With DFT-r2SCAN, we obtain for the (210) face of zinc-blende GeSi a γ$_{surf}$ of 1.41 J/m^2.
With r2SCAN+rVV10, we obtain for praseodymium nitride (100) [Fm-3m]/zinc telluride (110) [F-43m] an interfacial work of separation of 0.579 J/m^2, a minimum atom–atom distance between film and substrate of 1.96 angstrom and an interfacial dipole of -1.99 eV.
With r2SCAN+rVV10, we obtain for Mo0.25W0.75Te2 on WSSe an interlayer binding energy of 17.6 meV Å⁻², a vdW gap width of 3.75 angstrom and an interfacial dipole of -0.0193 eV.
With r2SCAN+rVV10, we obtain for tantalum carbide (100) [Fm-3m]/potassium oxide (111) [Fm-3m] (remark: this method failed a lab check: work of separation) an interfacial work of separation of 0.405 J/m^2.
With r2SCAN+rVV10, we obtain for gold (100) [Fm-3m]/PdP$_2$O$_6$ (010) [Pmna] a minimum atom–atom distance between film and substrate of 2.32 angstrom.
Calculations on tin telluride (111) [Fm-3m]/zinc metatitanate (0001) [R-3] with r2SCAN+rVV10 yield an interfacial work of separation of 0.546 J/m^2, a minimum atom–atom distance between film and substrate of 2.32 angstrom and an interfacial dipole of 0.471 eV.
Calculations on a-Al$_2$O$_3$ with a CdNi metal gate with r2SCAN with HSE06 band edges (remark: a learned potential made the glass; doubtful) yield a p-type Schottky barrier of 4.49 eV.
Calculations on MgAl$_2$C$_2$ (0001) [P-3m1]/barium orthovanadate (0001) [R-3m] with r2SCAN+rVV10 yield an interfacial work of separation of 0.355 J/m^2, a minimum atom–atom distance between film and substrate of 2.06 angstrom and an interfacial dipole of 3.31 eV.